With r²SCAN+U, we obtain for triclinic W2NiMgO8 (P1) (calculated at 300 K) a phonon frequency below which 50% of the heat is carried for a grain size of 100 nm of 71 cm⁻¹ and a phonon frequency below which 90% of the heat is carried for a grain size of 100 nm of 255 cm⁻¹.
Calculations on negative charge carriers (e⁻) in trigonal VSrAsO6 (P-31c) with r²SCAN + SOC yield a 900 K Seebeck coefficient when doped to 1e+18 carriers per cubic centimeter of -709 μV/K, a 900 K Seebeck coefficient when doped to 1e+19 carriers per cubic centimeter of -511 μV/K, a 900 K Seebeck coefficient when doped to 1e+20 carriers per cubic centimeter of -313 μV/K and a 900 K Seebeck coefficient when doped to 1e+21 carriers per cubic centimeter of -120 μV/K.